First-principles data

compound, space group, system, functional, remark, result
LaRhAl4Si2, P4/mmm, "Sn substituting for Al, 1 in 16", HSE06 hybrid DFT, -, density of states within about 0.4 eV of the Fermi level 0.235 states/eV per atom
Pd8In2Bi, "Cmmm, orthorhombic", -, GGA-PBEsol, -, density of states within about 0.4 eV of the Fermi level 0.485 states/eV per atom
Zr3Nb2CN4, "Cm, monoclinic", "W incorporated on the Nb sublattice (next to 3 C and 3 N), 1/6 substitution", r2SCAN meta-GGA, -, density of states within about 0.4 eV of the Fermi level 0.319 states/eV per atom
LaAlWO6, P312, "(11-20) surface, 5.1 Å film", r2SCAN meta-GGA, -, electron affinity 4.30 eV
La8PdSn2, "C2/m, monoclinic", -, PET-OMat-S (machine-learned potential), without LO-TO splitting, highest zone-center phonon 125 cm-1
Fe3B2, "Immm, orthorhombic", -, MS0, -, theoretical band gap 0.00 eV
Ba2LaTaO6, "R-3, rhombohedral", "Y incorporated on the Ba sublattice, 7.14% Y substitution", HSE06 hybrid DFT, -, theoretical widest gap near the Fermi level 5.187 eV; theoretical gap between filled and empty levels 0.000 eV
BaSrCa2Sb2O(1 0 0), "I4mm, tetragonal", 12.0 Å thick film, r²SCAN+rVV10, -, work function 3.08 eV
Sc2Ag2Al, "Cmmm, orthorhombic", -, vdW-DF3-opt1, doubtful: it includes the strain energy of another functional's geometry, formation energy -0.33 eV/atom
hafnium germanate(1 0 0), "P4/nbm, tetragonal", 10.2 Å thick film, r2SCAN meta-GGA, -, theoretical band gap 4.22 eV
Zr2TiVS8, "P-3m1, trigonal", "As incorporated on the S sublattice (site 1 of 4), 1/24 substitution", rev-vdW-DF2, "doubtful: the moment doesn't fit the electron count, so bands are partly filled on this k-mesh", net spin moment of the cell 3.124 μB; largest spin moment on one atom 1.123 μB
Ni9Ga3BC2, "P-3m1, trigonal", -, r²SCAN+rVV10, doubtful: it includes the strain energy of another functional's geometry, formation energy -0.12 eV/atom